Calculations on W on Zr's site in monoclinic ZrO2 (space group P21/c) with r2SCAN with HSE06 band edges (remark: spin-orbit coupling matters here, and is left out; less sure for a partly filled d or f shell; the host's gap may be too narrow) yield a (+1/+2) level relative to the valence band maximum of 2.96 eV, a (+1/+2) level's depth below the conduction band minimum of 2.25 eV, a (0/+1) level relative to the valence band maximum of 3.46 eV and a (0/+1) level's depth below the conduction band minimum of 1.75 eV. Calculations on a N_Si center in Si (total spin moment of 1 μB in the 0 charge state and 0 μB in the -1 charge state) with HISS (remark: this method missed its lab check) yield a (-1/0) level relative to the valence band maximum of 1.23 eV and a (-1/0) level's depth below the conduction band minimum of 0.19 eV. Calculations on a Mo_Zr center in O6Pb2TiZr (space group No. 160) with r2SCAN with HSE06 band edges (remark: less sure for a partly filled d or f shell; a charge may not be stable; the host's gap is unsure) yield a (+1/+2) level relative to the valence band maximum of 2.43 eV, a (+1/+2) level's depth below the conduction band minimum of 1.45 eV, a (0/+1) level relative to the valence band maximum of 2.62 eV, a (0/+1) level's depth below the conduction band minimum of 1.25 eV, a (-1/0) level relative to the valence band maximum of 2.65 eV and a (-1/0) level's depth below the conduction band minimum of 1.23 eV. Calculations on a Ni_Mg center in MgO with r2SCAN with HSE06 band edges (remark: less sure for a partly filled d or f shell; the host's gap may be too narrow; this method missed its lab check) yield a (+1/+2) level relative to the valence band maximum of 1.11 eV, a (+1/+2) level's depth below the conduction band minimum of 5.43 eV, a (0/+1) level relative to the valence band maximum of 1.50 eV, a (0/+1) level's depth below the conduction band minimum of 5.04 eV, a (-1/0) level relative to the valence band maximum of 5.64 eV and a (-1/0) level's depth below the conduction band minimum of 0.90 eV. Calculations on a Re_Hf center in baddeleyite-type HfO2 (total magnetic moment 3 μB for q = -2 and 2 μB for q = -3, metastable configuration at q = -3) with HSE06 (remark: one charge is never the lowest (negative U); the spin is unsure) yield a (-3/-2) level relative to the valence band maximum of 5.54 eV and a (-3/-2) level's depth below the conduction band minimum of 0.18 eV. Calculations on a C_Te center in t-Te with HSE06 (remark: an unsure finite-size correction; a charge may not be stable; spin-orbit coupling matters here, and is left out; this method missed its lab check) yield a (-1/0) level relative to the valence band maximum of 0.23 eV, a (-1/0) level's depth below the conduction band minimum of 0.49 eV, a (-2/-1) level relative to the valence band maximum of 0.35 eV and a (-2/-1) level's depth below the conduction band minimum of 0.37 eV. With G₀W₀@r2SCAN + r2SCAN relaxation energies, we obtain for a Fe_C center in 4H-CSi (substitutional site 2a, coordination number 4 with Si ligands, mean bond length at the site 1.89 Å) (remark: less sure for a partly filled d or f shell; the host's gap may be too narrow; not converged with the cell's size; not checked against measurements) a (0/+1) level relative to the valence band maximum of 1.76 eV. With DD-RSH-CAM, we obtain for a Ru_Al center in rhombohedral AlLaO3 (space group No. 167) (remark: less sure for a partly filled d or f shell; r2SCAN misplaces the host's 4f levels; the host's gap may be too wide) a (+1/+2) level relative to the valence band maximum of 2.31 eV, a (+1/+2) level's depth below the conduction band minimum of 4.08 eV, a (0/+1) level relative to the valence band maximum of 3.20 eV, a (0/+1) level's depth below the conduction band minimum of 3.19 eV, a (-1/0) level relative to the valence band maximum of 4.09 eV and a (-1/0) level's depth below the conduction band minimum of 2.30 eV. Calculations on freestanding 1T-SnS2 monolayer with one N adatom with r2SCAN+rVV10 (remark: the same atoms are lower as another defect; such values missed their lab check) yield a (-1/0) level relative to the valence band maximum of 1.66 eV, a (-1/0) level's depth below the conduction band minimum of 0.29 eV and an ε(0/-1) vs. vacuum of -5.45 eV. With r2SCAN with HSE06 band edges, we obtain for a Ge_Te center in alpha-O2Te (space group No. 92) (remark: the host's gap may be too narrow) a (-2/0) level relative to the valence band maximum of 2.60 eV and a (-2/0) level's depth below the conduction band minimum of 1.57 eV. With G₀W₀@r2SCAN + r2SCAN relaxation energies, we obtain for an Al_i center in cubic diamond (C) (remark: a lower state may be missing; an unsure finite-size correction; the host's gap may be too narrow; not converged with the cell's size; not checked against measurements) a (+2/+3) level relative to the valence band maximum of 1.05 eV and a (+1/+2) level relative to the valence band maximum of 1.80 eV. With DD-RSH-CAM, we obtain for an Ir_Zr center in O4SiZr (space group No. 141) (remark: spin-orbit coupling matters here, and is left out; less sure for a partly filled d or f shell) a (+1/+2) level relative to the valence band maximum of 1.02 eV, a (+1/+2) level's depth below the conduction band minimum of 6.96 eV, a (0/+1) level relative to the valence band maximum of 2.31 eV, a (0/+1) level's depth below the conduction band minimum of 5.66 eV, a (-1/0) level relative to the valence band maximum of 3.25 eV and a (-1/0) level's depth below the conduction band minimum of 4.73 eV. With rev-vdW-DF2, we obtain for N on Se's site in free-standing monolayer WSe2 (2H) under 4% biaxial tension (remark: such values missed their lab check) a (0/+1) level relative to the valence band maximum of -0.05 eV, a (0/+1) level's depth below the conduction band minimum of 1.14 eV, an ε(+1/0) vs. vacuum of -5.47 eV, a (-1/0) level relative to the valence band maximum of 0.74 eV, a (-1/0) level's depth below the conduction band minimum of 0.35 eV and an ε(0/-1) vs. vacuum of -4.68 eV. Calculations on In on Bi's site in free-standing monolayer BiOCl with dielectric-dependent range-separated hybrid r2SCAN (remark: such values missed their lab check) yield a (-2/0) level relative to the valence band maximum of 3.98 eV, a (-2/0) level's depth below the conduction band minimum of 0.95 eV and an ε(0/-2) vs. vacuum of -4.83 eV. Calculations on a Ti_Zn center in TeZn with r2SCAN+rVV10 with HSE06 band edges (remark: spin-orbit coupling matters here, and is left out; less sure for a partly filled d or f shell; a charge may not be stable; this method missed its lab check) yield a (+1/+2) level relative to the valence band maximum of 0.18 eV, a (+1/+2) level's depth below the conduction band minimum of 2.14 eV, a (-1/0) level relative to the valence band maximum of 2.32 eV and a (-1/0) level's depth below the conduction band minimum of 0.00 eV. With DD-RSH-CAM, we obtain for a Hf_Ge center in Ge (remark: an unsure finite-size correction; spin-orbit coupling matters here, and is left out; less sure for a partly filled d or f shell; a charge may not be stable; this method missed its lab check) a (-1/0) level relative to the valence band maximum of 0.65 eV and a (-1/0) level's depth below the conduction band minimum of 0.06 eV. Calculations on an Al_W center in tungstenite (S2W) (space group No. 194) with G₀W₀@r2SCAN + r2SCAN+rVV10 relaxation energies (remark: a lower state may be missing; the carriers may be the host's own; not converged with the cell's size; not checked against measurements) yield a (-2/-1) level relative to the valence band maximum of 0.93 eV. Calculations on Si adatom on free-standing monolayer 2H-MoTe2 with r2SCAN+rVV10 (remark: the same atoms are lower as another defect; such values missed their lab check) yield a (+1/+2) level relative to the valence band maximum of 0.07 eV, a (+1/+2) level's depth below the conduction band minimum of 1.10 eV, an ε(+2/+1) vs. vacuum of -5.00 eV, a (0/+1) level relative to the valence band maximum of 0.57 eV, a (0/+1) level's depth below the conduction band minimum of 0.61 eV and an ε(+1/0) vs. vacuum of -4.51 eV. With HSE06, we obtain for interstitial N inside the layer in free-standing monolayer ZrNCl (β) (remark: the defect holds the carrier little better than the perfect sheet does; such values missed their lab check) a (+1/+2) level relative to the valence band maximum of -0.03 eV, a (+1/+2) level's depth below the conduction band minimum of 2.92 eV and an ε(+2/+1) vs. vacuum of -7.46 eV. With DD-RSH-CAM, we obtain for a Ni_In center in bixbyite In2O3 (space group No. 206) (substitutional site 8a, coordination number 6 with O ligands, mean bond length at the site 2.18 Å) (remark: less sure for a partly filled d or f shell; the host's gap may be too wide; this method missed its lab check) a (0/+1) level relative to the valence band maximum of 0.58 eV, a (0/+1) level's depth below the conduction band minimum of 3.10 eV, a (-1/0) level relative to the valence band maximum of 1.85 eV and a (-1/0) level's depth below the conduction band minimum of 1.83 eV. Calculations on interstitial Al in amorphous CaMgSi2O6 (averaged over the lowest-energy site in each cell) with DD-PBE0 on r2SCAN geometries (remark: not checked against measurements; a learned potential made the glass; charge or spin leaves the guest in some cells) yield a (0/+1) level relative to the valence band maximum of 6.32 eV. With r2SCAN, we obtain for Zr on Al's site in wurtzite AlN (space group P63mc) (in its lowest form at each charge) (remark: not checked against measurements) a (0/+1) level relative to the valence band maximum of 4.06 eV, a pressure coefficient of ε(+1/0) − EV of 6 meV/GPa and a pressure dependence of the (+1/0) level depth below EC, d(EC − ET)/dP of 36 meV/GPa. With HSE06, we obtain for an O_i center in tetragonal F2Mg (remark: a lower state may be missing; the guest may have taken a host atom's site; the host's gap may be too narrow; this method missed its lab check) a (-2/-1) level relative to the valence band maximum of 5.78 eV and a (-2/-1) level's depth below the conduction band minimum of 3.68 eV. With rev-vdW-DF2, we obtain for Zr_Mo in free-standing monolayer 2H-MoSe2 (remark: such values missed their lab check) a (-2/-1) level relative to the valence band maximum of 1.30 eV, a (-2/-1) level's depth below the conduction band minimum of 0.19 eV and an ε(-1/-2) vs. vacuum of -4.23 eV. With DD-RSH-CAM, we obtain for a Cu_i center in α-As2Se3 (remark: a lower state may be missing; less sure for a partly filled d or f shell; this method missed its lab check) a (-1/+1) level relative to the valence band maximum of 1.81 eV and a (-1/+1) level's depth below the conduction band minimum of 0.38 eV. Calculations on interstitial H in CaF2 (space group Fm-3m) (in its lowest form at each charge) with r2SCAN (remark: not checked against measurements) yield a (-1/+1) level relative to the valence band maximum of 4.86 eV, a pressure coefficient of ε(+1/-1) − EV of 5 meV/GPa and a pressure dependence of the (+1/-1) level depth below EC, d(EC − ET)/dP of 63 meV/GPa. Calculations on an extra Mo atom in amorphous TiO2 (mean over cells' lowest sites) with r2SCAN (remark: not checked against measurements; a learned potential made the glass) yield a (+5/+6) level relative to the valence band maximum of 2.04 eV. Calculations on a vacancy of Mo in free-standing monolayer MoS2 (2H) under 2% biaxial compression with r2SCAN+rVV10 + SOC (remark: such values missed their lab check) yield a (-2/-1) level relative to the valence band maximum of 2.05 eV, a (-2/-1) level's depth below the conduction band minimum of -0.13 eV and an ε(-1/-2) vs. vacuum of -3.98 eV. With HSE06 (relaxed in HSE06), we obtain for interstitial O in amorphous In-Ga-Zn oxide (In:Ga:Zn = 3:1:1) (at a site where it rests at charge 0 as a peroxide ion, with O bonded to Ga at 1.97 Å, In at 2.19 Å, and O bonded to Zn at 2.01 Å, In at 2.20 Å) (remark: a learned potential made the glass; not checked against measurements, and a related check on crystals missed; one site in one model) a (-2/0) level relative to the valence band maximum of 1.64 eV. With r2SCAN, we obtain for a H_i center in zinc-blende BN (most stable configuration of each charge state) (remark: not checked against measurements) a (0/+1) level relative to the valence band maximum of 3.25 eV, a pressure coefficient of ε(+1/0) − EV of 6 meV/GPa and a pressure dependence of the (+1/0) level depth below EC, d(EC − ET)/dP of -3 meV/GPa. Calculations on an interstitial Ru in 42% H a-SiC:H (averaged over the lowest-energy site in each cell) with r2SCAN (remark: not checked against measurements; the glass is a bond-switching model; inside a band) yield a (+1/+2) level relative to the valence band maximum of -0.12 eV. With DD-r2SCAN, we obtain for N on O's site in cubic Y2O3 (space group Ia-3) (in its lowest form at each charge) (remark: not checked against measurements) a (0/+2) level relative to the valence band maximum of 2.34 eV, a pressure coefficient of ε(+2/0) − EV of -7 meV/GPa and a pressure dependence of the (+2/0) level depth below EC, d(EC − ET)/dP of 36 meV/GPa.